Simulation summary

At the DFT-PBEsol level, the (10-10) surface plane of NbCu intermetallic [#194] (13.8 Å film) shows an E_vac − EF of 4.80 eV.